formula & space group & system & theory & result & lab value \\
\hline
zinc-blende AlP & F-43m & +1% biaxial strain in the (001) plane & GW (G0W0 from PBE) & calculated energy band gap 2.2 eV & unstrained AlP (F-43m): band gap = 2.5 eV (0 K) \\
rock-salt CaSe & Fm-3m & +2% uniaxial strain along [001] & hybrid DFT (HSE06) & calculated Eg^dir 3.989 eV & unstrained CaSe (NaCl structure, Fm-3m): smallest direct gap = 4.9 eV (2 K, at X) \\